DFT results

crystal & case & theory & remark & ΔE_des [eV] \\
\hline
otherwise clean (110)-oriented GaSb surface & reaction C2H5* → C2H5(g) (desorption of a radical) at a surface Ga atom, adjacent to a bare antimony site, in-plane cell area 1.58 nm² & rev-vdW-DF2//r²SCAN+rVV10 & not checked against measurements & 1.47 \\